Crystal & Space group & Case & Theory & Remark & Result & measured \\
\hline
Zr-O bond breaking by HBr(aq) in ZrO₂ modeled as a Zr(OH)₃-OZr(OH)₃ cluster & - & route starting with metal binding of the new group, in 1 M pre-associated etchant with 3 extra explicit solvent waters & LC-ωPBE-D3(BJ)/SMD//B3LYP-D4 & this method missed its lab check; includes the metal's uptake of water; the metal may hold too few waters; forms with a further bridge, which can be much lower, were left out & G(reactant complex) − G(separated reactants) at 25 °C -96.9 kJ mol⁻¹; ΔG of TS1 for Zr-Br bond formation at 25 °C with respect to the separate reactants -71.3 kJ mol⁻¹; G_rel of the intermediate after coordination of a new non-water ligand to the metal and before bond cleavage (25 °C, reference: separated reactants) -114.7 kJ mol⁻¹; Gibbs free energy change ΔG on going from the separated reactants to the second TS (Zr–O scission) at 25 °C -62.7 kJ mol⁻¹; Gibbs energy ΔG of the post-reactive complex relative to the reactants at infinite separation (25 °C) -74.8 kJ mol⁻¹ & - \\
Mo(CO)₅···HOSiH₂OSiH₂OH reactant complex on the gas-phase reaction path to MoH(OSiH₂OSiH₂OH)(CO)₅ & - & singlet; second reactant: a molecular model of a pair of neighbouring silanols; surface modeled: silica & r²SCAN-D4//ωB97X-D3(BJ) & not checked against measurements & H − H(separated reactants) at 298 K -94.4 kJ mol⁻¹ & - \\
rs-GaN doped with 8.33 cation% Mg and 8.33 anion% O & - & unstressed, disorder represented by a single Ga₄₄Mg₄N₄₄O₄ quasirandom cell & r2SCAN & not checked against measurements & cell length a 4.225 Å & - \\
bare monoclinic HfO2(-111) & - & one impact of a neutral 15 eV Ar atom, incident along the normal, aimed at a point 0.1 Å from the highest Hf atom, on a line that passes 1.69 Å from O at the top and 0.10 Å from Hf 0.9 Å below the top, slab at 0 K & r²SCAN molecular dynamics & one trajectory, not a mean & max. Ar depth relative to the highest host atom (positive below, negative above) -0.75 Å; minimum projectile–Hf separation during the impact 1.71 Å; minimum projectile–O separation during the impact 2.11 Å; energy of the most energetic O recoil in the target 0.69 eV; energy of the most energetic Hf recoil in the target 5.85 eV & - \\
SiClI* -> SiCl* + I* on δ-Ni₂Si(100) with Ni termination, in the b < a < c setting & - & - & rev-vdW-DF2 & not checked against measurements; an adsorbate has partly split & reaction energy for separately adsorbed reactants and products -0.24 eV & - \\
gaseous GaH2(OiPr) & - & name: dihydrido(isopropoxo)gallium & r²SCAN-D4//ωB97X-D3(BJ) & not checked against measurements & ionization energy without geometry relaxation 9.65 eV; adiabatic ionization energy 8.87 eV; adiabatic electron affinity (AEA) 0.41 eV; anion vertical electron detachment energy (VEDE) 1.24 eV & - \\
NaTl & Cmcm & r2SCAN structure, axes c < b < a & r²SCAN + SOC & - & resistivity–mean free path product for transport along a, constant-λ approximation 48.4 ×10⁻¹⁶ Ω m²; (ρ₀λ)_b, constant mean free path 21.1 ×10⁻¹⁶ Ω m²; resistivity–mean free path product for transport along c, constant-λ approximation 21.3 ×10⁻¹⁶ Ω m²; ρλ (constant λ, from direction-averaged σ) 26.1 ×10⁻¹⁶ Ω m² & - \\
amorphous InGaZnO₄ quenched at 3 K/ps & - & O atom (bonded to 1 In and 2 Ga; 2.86 Å from the defect) at an O vacancy holding two H (charge 0; as two H on metals; the missing O was bonded to 1 In, 1 Ga and 1 Zn; nearest metals Zn at 2.1 Å, In at 2.1 Å, Zn at 2.7 Å, Ga at 3.0 Å and Ga at 3.1 Å) & LAK on r²SCAN geometries & such values missed their lab check; a learned potential made the glass; the sign means little, as η is near 1 & C_Q(¹⁷O) 3.38 MHz & - \\
*CH₃C(C)CHCCH₃ → *CH₃C(C)CHCCH₂ + *H over Ru(0001) & - & - & rev-vdW-DF2 & - & C–H distance in the transition state, breaking bond 1.56 Å; ν_imag of the transition state (magnitude, slab frozen) 951 cm⁻¹; q_ads(TS), net Bader charge -0.88 e; ZPE difference between transition state and initial state -0.14 eV & - \\
Nb(110) with a terrace F coverage of 7.3 nm⁻² & - & etch step *NbO + *F → NbOF(g) (the Nb is an adatom, and takes F from the terrace), lateral cell area of 1.23 nm² & rev-vdW-DF2//r²SCAN+rVV10 & not checked against measurements; the open-shell product is less sure & energy change on desorption of the gaseous product 4.62 eV; desorption energy of the gas-phase product from its most stable adsorbed configuration found 4.93 eV & - \\
O interstitial in an electrode/dielectric/electrode stack of amorphous Al₂O₃ between TaN(001) & - & 1.8 Å from the outermost electrode layer at interface 2, areal density 8.0×10¹³ cm⁻² & r2SCAN & one site in one model & change in the electrode's Bader electron count caused by the defect -0.46; shortest bond distance from the O atom, to a neighboring Al 1.7 Å; net Bader charge of the O atom -1.61 e & - \\
InP (F-43m) with Se replacing 3.12% of the P atoms (6.1×10²⁰ cm⁻³) & - & neutral dopant superlattice, r2SCAN+rVV10 cell parameters of the undoped host & r2SCAN & not checked against measurements & difference in Fermi level depth in the conduction band (with SOC minus without, undoped host, rigid bands, equal electron count) -0.003 eV & - \\
cubic indium phosphide & F4̄3m, no. 216 & C-for-P substitution (C_P) & DD-RSH-CAM + a hydrogenic model with r²SCAN's band mass & this method missed its lab check & ε(-/0) − Ev 0.04 eV; Ec − ε(-/0) 1.41 eV & InP (F-43m): defect level above the valence band = 41.3 meV (for C, acceptor, P site), defect level above the valence band = 0.041 eV (for C, acceptor) \\
methylated amorphous SiO2 (a model of SiOCH), with 2.8 Si-CH3 and 1.4 OH per nm² & - & reaction O-H* + SiH(NMe2)3 → O-SiH(NMe2)2* + HNMe2 (SiH(NMe2)3 = tris(dimethylamino)silane), 1.45 nm² cell & ωB97M-V//r²SCAN+rVV10 & r2SCAN+rVV10 missed its lab check on barriers; a higher saddle may lie on the way; one patch of a glass that a learned potential made; the slab may have a lower form & activation energy Ea referenced to the adsorbed state 0.48 eV; transition-state energy referenced to the reactants at infinite separation -0.40 eV & - \\
gaseous BCl2(OtBu) & - & name: (tert-butoxy)dichloroborane & B2GP-PLYP-D3(BJ)//ωB97X-D3(BJ) & not checked against measurements; the ion is at best metastable; a dipole-bound anion wouldn't show in this basis & adiabatic electron affinity (AEA) -0.35 eV & - \\
1T'-tantalum ditelluride & - & structure optimized with r2SCAN, axes chosen so that a > c > b & r²SCAN + Boltzmann transport with a constant mean free path & this method missed its lab check; without dispersion, so weakly bound layers or chains may lie too far apart; the bands' parts of the mean Hall coefficient nearly cancel, so unequal scattering could change even its sign; so anisotropic that a polycrystal's value can lie far from the mean & ordinary Hall coefficient R0 in the weak-field limit at 295 K, averaged over directions (negative for electron-like carriers) -5.07 ×10⁻¹⁰ m³/C & - \\
BaPdAs2 & Cmcm & r2SCAN structure, axes c < a < b & LAK & - & average carrier speed at the Fermi level 7.03 ×10⁵ m/s & - \\
single gas-phase pair of neutral S and Cs atoms & - & lowest-lying state found, measured from the free-atom dissociation limit & scalar-relativistic r²SCAN & not checked against measurements & pair potential V(r) at r = 2 Å 1.207 eV; pair potential V(r) at r = 2.2 Å -1.078 eV; pair potential V(r) at r = 2.4 Å -2.215 eV & - \\
the asymmetric 40.5° grain boundary (5 -14 3)/(-5 -13 6) (Σ23) in CsCl-type IrAl & - & - & LAK + Landauer transport & the same calculation in r2SCAN missed its lab check on pure metals' clean boundaries; a form of nearly equal energy has another resistance; may not be converged & AR 9.47 fΩ m²; average reflection probability R for electrons incident from the (5 1̄4 3) grain 73.0 %; average reflection probability R for electrons incident from the (5̄ 1̄3 6) grain 72.8 %; Landauer G/A 0.07703 ×10¹⁵ S/m² & - \\
argutite (germanium dioxide) & - & B interstitial defect (Bᵢ) & r2SCAN & - & shortest B–O separation, defect charge +3 1.49 Å; shortest B–O separation, defect charge +1 1.46 Å & - \\
cubic cobalt monosilicide & P2₁3, no. 198 & unsupported nanowire of diameter 1.08 nm with its axis along [100], made, 38-atom Co₁₉Si₁₉ repeat unit, axial transport at 300 K & PBEsol on rescaled r²SCAN geometries & not checked against measurements; functionals differ widely on its moments & ballistic conductance at -0.2 eV relative to the Fermi level 2.57 G₀; ballistic conductance at -0.1 eV relative to the Fermi level 2.65 G₀; ballistic conductance at +0.1 eV relative to the Fermi level 3.54 G₀; ballistic conductance at +0.2 eV relative to the Fermi level 3.47 G₀ & - \\
clean molybdenum (110) surface & - & MoO2Cl2 adsorbed on a full inhibitor layer of methoxytrimethylsilane (bound by SiMe3(OMe) → SiC4H11O* + ½ H2; 2.6 per nm²), less one molecule per cell,, 1.54 nm² supercell, gas pressure 10 Pa & transition-state theory on rev-vdW-DF2//r²SCAN+rVV10 & not checked against measurements; with estimated vibrations & lg θeq for molecular adsorption at 400 °C, with no reactions considered 0.0 & - \\
clean tungsten (110) surface & - & reaction MoCl5 → MoCl4* + Cl* at a full inhibitor layer of trichloro(propyl)silane (bound by Si(nPr)Cl3 → SiC3H7* + 3 Cl*; 1.3 per nm²), less one molecule per cell,, lateral cell area: 1.48 nm² & r²SCAN+rVV10 & the inhibitors move aside, over an unknown barrier & length of the reacting Mo–Cl bond in the transition-state structure 2.77 Å; length of the reacting Mo–W bond in the transition-state structure 2.81 Å; length of the reacting Cl–W bond in the transition-state structure 2.46 Å & - \\
a-Si₃N₄ with an areal density of 4.3 per nm² for NH₂ and 4.3 per nm² for NH & - & reaction N-H* + SnCl4 → N-SnCl3* + HCl, 1.16 nm² supercell, gas pressure 10 Pa & transition-state theory on optB88-vdW//r²SCAN+rVV10 & r2SCAN+rVV10 missed its lab check on sticking probabilities; its edge-sharing tetrahedra may be unusually reactive; one patch of a glass that a learned potential made; the saddle may be that of another motion; the slab has a lower form & log10 of the net rate per site in s⁻¹ at 150 °C, for this reaction in the absence of competing ones 3.1; log10 of the net rate per site in s⁻¹ at 250 °C, for this reaction in the absence of competing ones 4.1; log10 of the net rate per site in s⁻¹ at 350 °C, for this reaction in the absence of competing ones 4.1; log10 of the net rate per site in s⁻¹ at 450 °C, for this reaction in the absence of competing ones 3.9 & - \\